Ga3Ni12Cr in #123 by r2SCAN -> Ga 4p PDOS per atom integrated over occupied states 2.5, occupied Ga 4p band center relative to the Fermi level -4.40 eV
Ti2Cu2Gd2CeCaBa2O14 in #99 by r2SCAN+U -> Ti 3d PDOS per atom integrated over occupied states 1.9, barycentre of the filled part of the Ti 3d band referenced to the valence band edge Ev -4.05 eV, O 2p PDOS per atom integrated over occupied states 5.0, barycentre of the filled part of the O 2p band referenced to the valence band edge Ev -2.89 eV
Ag2YAsSe4 in #10 by r2SCAN -> Se 4p PDOS per atom integrated over occupied states 4.7, barycentre of the filled part of the Se 4p band referenced to the valence band edge Ev -2.91 eV
AlGaIr2Co2Mn2 in #115 by r2SCAN -> Mn 3d PDOS per atom integrated over occupied states 5.6, occupied Mn 3d band center relative to the Fermi level -2.97 eV, Co 3d PDOS per atom integrated over occupied states 7.8, occupied Co 3d band center relative to the Fermi level -2.24 eV, Ir 5d PDOS per atom integrated over occupied states 8.2, occupied Ir 5d band center relative to the Fermi level -3.47 eV
BaCuC2O6 in #2 by r2SCAN+U -> O 2p PDOS per atom integrated over occupied states 4.9, barycentre of the filled part of the O 2p band referenced to the valence band edge Ev -3.27 eV
Cs2OSeCl4 in #63 by r2SCAN+rVV10 -> Cs 5p PDOS per atom integrated over occupied states 6.0, barycentre of the filled part of the Cs 5p band referenced to the valence band edge Ev -6.06 eV, O 2p PDOS per atom integrated over occupied states 4.7, barycentre of the filled part of the O 2p band referenced to the valence band edge Ev -2.61 eV, Se 4p PDOS per atom integrated over occupied states 2.3, barycentre of the filled part of the Se 4p band referenced to the valence band edge Ev -4.53 eV
AlCo4CuSe8 in #216 by r2SCAN -> Cu 3d PDOS per atom integrated over occupied states 9.7, barycentre of the filled part of the Cu 3d band referenced to the valence band edge Ev -2.26 eV, Co 3d PDOS per atom integrated over occupied states 7.7, barycentre of the filled part of the Co 3d band referenced to the valence band edge Ev -1.68 eV, Al 3p PDOS per atom integrated over occupied states 1.7, Se 4p PDOS per atom integrated over occupied states 4.5
BaMgZn2Ga2 in P-3m1 by r2SCAN -> Ga 4p PDOS per atom integrated over occupied states 3.4, occupied Ga 4p band center relative to the Fermi level -2.33 eV